Calculated properties

* La3B2N4 in Immm, fluorine replacing nitrogen (F_N), 1 in every 16 substituted: r2SCAN meta-GGA lattice constant a 3.652 Å, lattice constant b 6.416 Å, lattice constant c 11.03 Å, mean distance from the doped site to its nearest neighbour 2.229 Å, change in volume per atom 0.791 %